When carbon as an impurity at the asymmetrical 52.2° (3 $\bar{4}$ 0)//(2 $\bar{1}$1 10) boundary (Σ = 75) in b.c.c. molybdenum (most stable arrangement found, 1.34 solute atoms per nm²) is calculated with RPBE (remark: not checked against measurements), the segregation energy from its most stable site in bulk Mo (negative if bound) (mean per solute atom) is -2.04 eV.